{"compound": "BFeY", "space_group": "P4/nmm, #129", "method": "r²SCAN+SOC", "magnetic moment [μB per atom]": 0.37}
{"compound": "Co5Ir2", "space_group": "R-3m, #166", "system": "+1.5% biaxial strain in the (0001) plane", "method": "GGA-PBEsol", "DOS near EF (about ±0.2 eV) [states/eV per atom]": 1.365, "spin polarization ratio near the Fermi energy [%]": -28.44, "largest atomic spin magnetic moment [Bohr magnetons]": 1.735, "strain energy [meV/atom]": 9.368, "mean in-plane stress σ∥ (positive = tensile) [GPa]": 8.372}
{"compound": "Cl3CsV", "space_group": "P63/mmc, #194", "system": "+1.5% biaxial strain in the (0001) plane, other dimensions held", "method": "GGA-PBEsol", "remark": "doubtful: the run may have ended in a false, metastable or unconverged electronic or spin state", "magnetic moment [μB per atom]": 0.45}
{"compound": "AlC4Cs2GaO12", "space_group": "P-1, #2", "system": "+2% uniaxial strain along [100]", "method": "HSE", "strong optical absorption onset E_onset at 10 μm⁻¹ [eV]": 7.139, "reflectance R at λ = 589 nm [%]": 5.526, "index of refraction n for 589 nm light": 1.615, "optical constant k at λ = 589 nm": 0.000, "index of refraction n for 193 nm light": 1.862, "optical constant k at λ = 193 nm": 0.018}